Relaxed structures from a DFT study of interstitial Zn at the As core of the perfect 60° dislocation in GaAs (F-43m)

They can include metastable forms and reference structures, such as a clean host or a free molecule. Learned potentials proposed many of the starting structures, and made any amorphous part.

The defect in the dipole's cell (As288Ga288Zn, charge -1, net moment 1 μB), relaxed in r2SCAN:
577
Lattice="18.9511 -19.7375 -0.8986 22.6495 19.7375 0.508 0 0 16.0337" pbc="T T T"
As 24.839 -0.437 -0.218
As 23.03 -3.716 0.024
Ga 18.356 -2.88 0.019
Ga 25.336 -2.875 0.022
Ga 23.192 -6.179 0.147
As 16.116 -3.754 0.108
As 11.159 -0.753 0.083
As 20.626 -16.865 0.189
Ga 23.005 -16.036 0.181
As 23.189 -13.569 0.224
Ga 25.558 -12.78 0.247
As 25.611 -10.287 0.231
Ga 20.934 -9.458 0.22
As 20.883 -6.997 0.168
As 27.962 -6.929 0.213
Ga 16.275 -6.196 0.23
As 30.344 -3.443 0.187
Ga 16.118 -16.037 0.253
As 16.277 -13.582 0.315
Ga 18.581 -12.744 0.254
As 18.628 -10.288 0.262
Ga 27.958 -9.449 0.278
Ga 30.302 -5.996 0.281
Ga 14.07 -9.481 0.381
As 14.015 -7.055 0.388
Ga 11.639 -3.155 0.392
As 11.785 -10.284 0.503
Ga 32.875 -2.741 0.49
Ga 9.459 -6.398 0.605
As 40.4 -0.44 0.645
As 7.144 -7.064 0.705
As 9.428 -4.012 0.709
As 33.511 -0.321 0.722
Ga 35.911 0.442 0.671
Ga 5.098 -2.869 0.83
As 36.461 2.867 0.825
As 5.417 -0.422 0.931
Ga 7.716 0.422 0.921
Ga 1.161 0.442 1.025
Ga 32.138 3.967 1.005
Ga 34.444 7.044 0.953
As 8.754 2.678 1.102
As 32.132 6.359 1.055
As 29.901 3.117 1.158
Ga 27.563 7.075 1.242
Ga 29.809 10.267 1.151
Zn 11.393 3.435 1.344
As 11.311 5.966 1.279
Ga 13.623 6.91 1.347
As 13.659 9.435 1.285
As 27.516 9.493 1.251
Ga 22.968 10.275 1.345
Ga 25.304 13.581 1.321
Ga 25.462 3.738 1.413
As 18.417 6.15 1.419
As 25.319 6.183 1.352
Ga 20.719 6.979 1.408
As 20.667 9.439 1.375
Ga 15.998 10.266 1.353
As 23.007 12.731 1.366
As 16.059 12.754 1.353
Ga 18.414 13.554 1.39
As 18.607 16.018 1.446
As 25.445 16.031 1.386
As 16.285 2.841 1.494
As 23.228 2.857 1.513
Ga 18.581 3.686 1.51
Ga 20.974 16.861 1.451
As 14.482 -0.513 1.685
Ga 16.726 0.401 1.706
Ga 23.644 0.418 1.743
As 21.393 -0.445 1.768
As 28.284 -0.36 1.776
As 19.536 -3.718 2.043
Ga 21.814 -2.886 2
Ga 30.283 0.893 2.033
As 26.615 -3.662 2.068
Ga 14.957 -2.92 2.092
Ga 28.96 -2.77 2.123
As 17.192 -16.885 2.244
Ga 19.527 -16.027 2.206
Ga 22.042 -12.742 2.229
As 22.097 -10.276 2.225
Ga 24.43 -9.463 2.225
As 17.43 -7.016 2.23
As 24.396 -6.986 2.167
Ga 19.71 -6.173 2.164
Ga 26.723 -6.142 2.192
As 19.709 -13.568 2.251
Ga 15.182 -12.732 2.334
As 29.118 -10.322 2.307
Ga 17.489 -9.463 2.271
As 31.476 -6.894 2.315
As 15.203 -10.296 2.366
Ga 12.869 -6.262 2.41
As 12.765 -3.838 2.411
Ga 10.653 -0.482 2.405
Ga 10.639 -9.513 2.531
Ga 33.85 -6.125 2.453
As 34.012 -3.643 2.5
As 10.61 -7.11 2.589
Ga 36.441 -2.865 2.559
Ga 6.026 -6.251 2.73
Ga 8.341 -3.167 2.737
As 36.965 -0.434 2.666
Ga 39.335 0.419 2.66
As 6.056 -3.833 2.813
Ga 32.571 0.722 2.766
As 8.369 -0.747 2.892
Ga 35.46 3.786 2.85
As 35.54 6.212 2.934
As 2.226 -0.418 3.029
As 33.171 3.081 2.976
Ga 4.597 0.437 3.063
As 5.171 2.856 3.091
Ga 7.625 3.591 3.087
Ga 30.998 7.119 3.084
As 30.966 9.522 3.136
Ga 28.77 3.913 3.176
As 7.765 6.091 3.152
As 28.719 6.322 3.231
Ga 10.151 6.886 3.227
As 24.104 9.446 3.343
Ga 12.488 10.313 3.266
Ga 26.38 10.29 3.272
As 26.385 12.718 3.311
As 12.771 2.674 3.362
As 26.61 2.913 3.424
As 14.898 6.127 3.367
As 21.891 6.156 3.417
Ga 17.217 6.971 3.408
Ga 24.166 6.999 3.361
As 17.185 9.446 3.365
Ga 19.51 10.265 3.38
As 19.565 12.729 3.392
Ga 21.889 13.563 3.385
As 22.076 16.02 3.446
Ga 24.404 16.887 3.423
As 19.794 2.857 3.54
Ga 15.034 3.645 3.472
Ga 22.063 3.702 3.503
Ga 20.206 0.413 3.734
Ga 27.06 0.494 3.729
As 17.952 -0.438 3.763
As 24.838 -0.434 3.791
Ga 13.507 0.308 3.761
As 23.03 -3.713 4.033
Ga 18.361 -2.875 4.029
Ga 25.335 -2.872 4.03
As 16.12 -3.752 4.111
As 20.628 -16.864 4.204
Ga 23.007 -16.032 4.2
As 23.189 -13.566 4.234
Ga 25.56 -12.783 4.247
As 25.611 -10.289 4.238
Ga 20.934 -9.457 4.227
As 20.882 -6.996 4.175
As 27.96 -6.926 4.223
Ga 16.279 -6.193 4.232
Ga 23.191 -6.177 4.155
As 30.343 -3.442 4.194
Ga 16.117 -16.035 4.262
As 16.277 -13.58 4.324
Ga 18.581 -12.742 4.263
As 18.628 -10.286 4.27
Ga 27.956 -9.444 4.287
Ga 30.302 -5.995 4.289
Ga 14.072 -9.479 4.383
As 14.02 -7.055 4.39
Ga 11.692 -2.957 4.446
As 11.787 -10.282 4.508
Ga 32.873 -2.74 4.498
Ga 9.477 -6.303 4.609
As 11.46 -0.541 4.596
As 7.169 -7.024 4.711
As 9.483 -3.9 4.701
As 40.405 -0.438 4.657
As 33.508 -0.32 4.728
Ga 35.909 0.442 4.68
As 36.46 2.868 4.834
Ga 5.149 -2.849 4.861
Ga 1.166 0.441 5.042
Ga 32.137 3.968 5.011
Ga 34.444 7.047 4.959
As 5.706 -0.437 5.056
Ga 8.185 0.361 5.053
As 8.855 2.757 5.1
As 32.133 6.36 5.063
As 29.9 3.121 5.165
Ga 29.823 10.3 5.162
Ga 11.446 3.445 5.283
As 11.33 5.995 5.265
Ga 13.664 6.917 5.346
Ga 27.571 7.089 5.253
As 13.662 9.439 5.292
As 27.53 9.51 5.26
Ga 25.32 13.591 5.338
Ga 25.466 3.745 5.423
As 18.428 6.165 5.426
As 25.326 6.192 5.362
Ga 20.729 6.991 5.417
As 20.675 9.449 5.384
Ga 16.003 10.268 5.361
Ga 22.976 10.284 5.356
As 23.02 12.74 5.38
As 16.061 12.755 5.362
Ga 18.417 13.555 5.401
As 25.485 16.042 5.41
As 16.326 2.845 5.512
As 23.232 2.862 5.524
Ga 18.607 3.706 5.526
As 18.61 16.019 5.457
Ga 20.978 16.862 5.463
As 14.721 -0.515 5.771
As 21.394 -0.439 5.788
As 28.282 -0.36 5.783
Ga 16.894 0.428 5.8
Ga 23.646 0.421 5.756
Ga 21.817 -2.881 6.011
Ga 30.279 0.896 6.036
As 19.54 -3.718 6.051
As 26.614 -3.66 6.077
Ga 14.996 -2.938 6.127
Ga 28.959 -2.77 6.13
Ga 19.525 -16.023 6.215
Ga 22.042 -12.738 6.237
As 22.096 -10.273 6.233
Ga 24.43 -9.463 6.232
As 17.429 -7.011 6.238
As 24.396 -6.986 6.174
Ga 19.71 -6.173 6.173
Ga 26.722 -6.141 6.202
As 17.191 -16.883 6.253
As 19.709 -13.564 6.259
Ga 15.18 -12.727 6.341
As 29.123 -10.331 6.308
Ga 17.488 -9.458 6.278
As 31.476 -6.896 6.323
As 15.202 -10.292 6.373
Ga 12.885 -6.263 6.414
As 12.792 -3.85 6.407
Ga 10.639 -9.499 6.529
Ga 33.85 -6.126 6.461
As 34.011 -3.643 6.507
As 10.614 -7.093 6.581
Ga 36.439 -2.865 6.567
Ga 6.072 -6.202 6.744
As 36.963 -0.433 6.674
Ga 39.334 0.421 6.668
As 6.155 -3.771 6.834
Ga 8.456 -3.082 6.773
Ga 32.565 0.723 6.771
Ga 35.457 3.789 6.857
As 35.539 6.214 6.94
As 2.251 -0.416 7.032
Ga 4.629 0.43 7.049
As 33.169 3.082 6.982
As 9.068 -0.725 7.072
As 5.204 2.854 7.09
Ga 7.665 3.603 7.111
Ga 31 7.123 7.09
As 30.969 9.527 7.143
Ga 28.772 3.915 7.185
As 7.768 6.097 7.16
As 28.721 6.324 7.24
Ga 10.151 6.875 7.247
Ga 12.491 10.311 7.275
Ga 26.397 10.313 7.28
As 26.424 12.748 7.322
As 12.712 2.708 7.36
As 26.613 2.914 7.433
As 14.895 6.119 7.378
As 21.899 6.166 7.426
Ga 17.219 6.965 7.416
Ga 24.175 7.012 7.37
As 17.184 9.441 7.375
As 24.119 9.461 7.351
Ga 19.51 10.263 7.389
As 19.566 12.728 7.402
Ga 21.892 13.564 7.394
Ga 24.415 16.89 7.431
Ga 13.224 0.255 7.515
Ga 15.033 3.635 7.46
Ga 22.073 3.711 7.516
As 22.084 16.021 7.455
As 19.807 2.861 7.555
Ga 27.062 0.495 7.738
As 18.017 -0.442 7.837
As 24.84 -0.432 7.804
Ga 20.253 0.422 7.787
As 23.033 -3.713 8.042
Ga 18.38 -2.887 8.049
Ga 25.337 -2.871 8.04
As 16.141 -3.762 8.143
As 20.639 -16.861 8.205
Ga 23.024 -16.031 8.197
As 23.192 -13.564 8.239
As 25.612 -10.288 8.246
Ga 20.932 -9.453 8.234
As 20.882 -6.993 8.184
As 27.961 -6.933 8.229
Ga 23.192 -6.177 8.164
As 30.341 -3.445 8.201
Ga 16.112 -16.031 8.266
As 16.275 -13.578 8.329
Ga 25.561 -12.78 8.261
Ga 18.579 -12.737 8.269
As 18.626 -10.282 8.277
Ga 27.959 -9.454 8.295
Ga 16.286 -6.2 8.252
Ga 30.301 -5.998 8.297
Ga 14.073 -9.48 8.394
As 14.024 -7.057 8.402
Ga 11.661 -3.024 8.419
As 11.168 -0.649 8.375
As 11.785 -10.276 8.51
Ga 32.869 -2.742 8.504
Ga 9.475 -6.361 8.622
As 7.163 -7.044 8.724
As 9.476 -3.978 8.733
As 40.41 -0.436 8.66
As 33.498 -0.32 8.734
Ga 35.896 0.444 8.682
As 36.456 2.868 8.839
Ga 5.165 -2.854 8.867
As 5.712 -0.44 9.05
Ga 1.177 0.443 9.037
Ga 32.138 3.968 9.019
Ga 34.443 7.051 8.964
Ga 8.146 0.344 9.057
As 8.833 2.747 9.139
As 32.133 6.361 9.07
As 29.902 3.119 9.174
Ga 29.817 10.286 9.17
Ga 11.381 3.446 9.307
As 11.325 5.993 9.282
Ga 27.569 7.084 9.262
As 13.66 9.435 9.301
As 27.525 9.504 9.269
Ga 25.327 13.593 9.343
Ga 25.468 3.744 9.433
As 18.418 6.149 9.435
As 25.324 6.19 9.371
Ga 13.662 6.913 9.358
Ga 20.722 6.982 9.425
As 20.673 9.443 9.393
Ga 16.002 10.265 9.37
Ga 22.976 10.282 9.363
As 23.025 12.738 9.387
As 16.059 12.753 9.37
Ga 18.416 13.554 9.408
As 25.497 16.043 9.415
As 16.284 2.833 9.512
As 23.237 2.86 9.535
Ga 18.584 3.685 9.528
As 18.61 16.018 9.463
Ga 20.978 16.864 9.467
As 14.476 -0.541 9.647
Ga 16.71 0.391 9.741
As 21.42 -0.444 9.821
As 28.285 -0.361 9.793
Ga 23.665 0.423 9.78
Ga 21.826 -2.888 10.026
As 19.549 -3.723 10.072
As 26.616 -3.663 10.085
Ga 14.951 -2.931 10.116
Ga 28.961 -2.771 10.14
Ga 30.282 0.896 10.052
Ga 19.521 -16.017 10.21
Ga 22.039 -12.732 10.241
As 22.096 -10.269 10.239
Ga 24.43 -9.462 10.241
As 24.397 -6.985 10.183
Ga 19.715 -6.177 10.187
Ga 26.724 -6.143 10.209
As 17.187 -16.882 10.254
As 19.707 -13.56 10.263
Ga 15.182 -12.731 10.35
As 29.122 -10.334 10.321
Ga 17.489 -9.462 10.291
As 17.433 -7.017 10.255
As 31.474 -6.899 10.331
As 15.204 -10.297 10.381
Ga 12.874 -6.269 10.42
As 12.761 -3.857 10.407
Ga 10.641 -9.519 10.542
Ga 33.848 -6.128 10.469
As 34.006 -3.644 10.514
As 10.614 -7.12 10.599
Ga 36.433 -2.866 10.57
As 36.948 -0.433 10.673
Ga 39.312 0.425 10.656
Ga 6.069 -6.207 10.752
As 6.152 -3.775 10.848
Ga 8.455 -3.092 10.781
Ga 32.569 0.724 10.784
Ga 35.458 3.789 10.864
As 35.539 6.215 10.946
As 2.252 -0.414 11.03
Ga 4.635 0.436 11.044
As 33.171 3.082 10.991
As 9.045 -0.727 11.097
As 5.197 2.861 11.1
Ga 7.655 3.611 11.144
Ga 30.999 7.116 11.099
Ga 28.774 3.911 11.195
As 7.764 6.102 11.175
As 28.721 6.319 11.249
As 30.968 9.519 11.151
Ga 10.149 6.871 11.272
Ga 12.489 10.308 11.286
Ga 26.393 10.309 11.289
As 26.421 12.744 11.331
As 12.687 2.704 11.357
As 26.614 2.911 11.443
As 14.887 6.114 11.39
As 21.892 6.157 11.435
Ga 17.214 6.959 11.426
Ga 24.169 7.006 11.378
As 17.181 9.436 11.383
As 24.114 9.456 11.36
Ga 19.507 10.259 11.396
As 19.565 12.725 11.408
Ga 21.892 13.562 11.399
Ga 24.414 16.891 11.43
Ga 13.165 0.248 11.523
Ga 15.011 3.631 11.47
Ga 22.062 3.701 11.52
As 22.083 16.02 11.458
As 19.79 2.853 11.557
As 17.921 -0.45 11.785
As 24.852 -0.436 11.82
Ga 20.183 0.409 11.765
Ga 27.071 0.494 11.753
Ga 18.353 -2.885 12.048
As 16.11 -3.753 12.138
As 23.038 -3.717 12.056
Ga 25.342 -2.875 12.051
As 20.619 -16.86 12.202
Ga 22.997 -16.016 12.194
As 23.186 -13.554 12.243
Ga 20.935 -9.459 12.247
As 20.886 -6.998 12.197
As 27.962 -6.931 12.237
Ga 23.195 -6.18 12.175
As 30.343 -3.444 12.211
Ga 16.116 -16.035 12.276
As 16.276 -13.58 12.34
Ga 25.558 -12.775 12.276
Ga 18.581 -12.743 12.28
As 18.628 -10.287 12.289
As 25.611 -10.284 12.255
Ga 27.959 -9.45 12.305
Ga 16.275 -6.195 12.257
Ga 30.302 -5.998 12.306
Ga 14.073 -9.489 12.401
As 14.02 -7.067 12.403
Ga 11.643 -3.026 12.422
As 11.129 -0.656 12.419
As 11.787 -10.29 12.523
Ga 32.872 -2.741 12.514
Ga 9.468 -6.377 12.63
As 40.371 -0.437 12.647
As 7.156 -7.053 12.732
As 9.466 -3.992 12.743
As 33.506 -0.32 12.746
Ga 35.906 0.444 12.695
As 36.459 2.869 12.848
Ga 5.141 -2.858 12.869
Ga 1.116 0.45 13.003
Ga 32.139 3.965 13.029
Ga 34.445 7.04 12.975
As 5.667 -0.442 13.06
Ga 8.101 0.347 13.058
As 32.134 6.356 13.079
As 8.816 2.74 13.161
As 29.904 3.114 13.183
Ga 29.813 10.276 13.177
Ga 11.389 3.423 13.335
As 11.32 5.981 13.305
Ga 27.565 7.078 13.269
As 13.657 9.431 13.311
As 27.521 9.497 13.277
Ga 25.318 13.586 13.349
Ga 25.462 3.739 13.439
As 18.412 6.146 13.445
As 25.32 6.185 13.378
Ga 13.654 6.908 13.374
Ga 20.716 6.977 13.434
As 20.668 9.439 13.401
Ga 15.998 10.261 13.378
Ga 22.97 10.277 13.371
As 23.017 12.734 13.393
As 16.056 12.75 13.377
Ga 18.411 13.551 13.413
As 25.479 16.037 13.419
As 16.278 2.83 13.516
As 23.228 2.856 13.539
Ga 18.577 3.681 13.533
As 18.6 16.015 13.466
Ga 20.965 16.86 13.465
As 14.447 -0.542 13.667
Ga 16.692 0.385 13.737
As 21.386 -0.446 13.801
As 28.291 -0.362 13.805
Ga 23.64 0.418 13.773
Ga 21.813 -2.887 14.027
As 19.535 -3.721 14.07
As 26.619 -3.664 14.096
Ga 14.95 -2.929 14.131
Ga 30.286 0.894 14.068
Ga 19.525 -16.027 14.225
As 24.398 -6.987 14.193
Ga 19.709 -6.176 14.192
Ga 26.725 -6.144 14.219
Ga 28.963 -2.772 14.15
As 17.191 -16.885 14.266
As 19.709 -13.568 14.275
Ga 22.041 -12.741 14.256
As 22.098 -10.275 14.252
As 29.119 -10.332 14.327
Ga 17.488 -9.462 14.298
Ga 24.431 -9.463 14.252
As 17.427 -7.014 14.259
As 31.475 -6.896 14.339
Ga 15.182 -12.73 14.361
As 15.202 -10.294 14.394
Ga 12.874 -6.296 14.424
As 12.765 -3.883 14.393
Ga 33.849 -6.127 14.478
As 34.011 -3.643 14.523
Ga 10.638 -9.53 14.551
As 10.609 -7.132 14.607
Ga 36.439 -2.865 14.581
As 36.963 -0.434 14.688
Ga 39.334 0.42 14.68
Ga 6.056 -6.223 14.758
Ga 8.419 -3.123 14.774
Ga 32.574 0.723 14.795
As 6.12 -3.792 14.85
Ga 35.461 3.788 14.876
As 2.14 -0.415 15
Ga 4.462 0.469 14.963
As 33.173 3.083 15.001
As 35.54 6.213 14.959
As 8.877 -0.733 15.132
As 5.155 2.863 15.086
Ga 30.997 7.11 15.107
Ga 7.619 3.607 15.16
Ga 28.771 3.907 15.202
As 7.761 6.101 15.182
As 30.964 9.511 15.159
As 28.718 6.315 15.256
Ga 10.154 6.872 15.302
Ga 12.487 10.31 15.296
Ga 26.388 10.302 15.296
As 26.409 12.736 15.338
As 12.683 2.743 15.413
As 26.61 2.909 15.449
As 14.882 6.117 15.406
As 21.89 6.156 15.442
Ga 17.208 6.959 15.436
Ga 24.167 7.002 15.386
As 17.178 9.435 15.391
As 24.11 9.451 15.367
Ga 19.503 10.257 15.404
As 19.557 12.722 15.415
Ga 21.88 13.557 15.404
Ga 24.381 16.881 15.427
Ga 15.006 3.633 15.472
Ga 22.059 3.7 15.527
As 22.059 16.015 15.46
Ga 13.305 0.379 15.597
As 19.788 2.854 15.563
As 17.928 -0.447 15.78
Ga 20.186 0.411 15.763
Ga 27.061 0.491 15.755
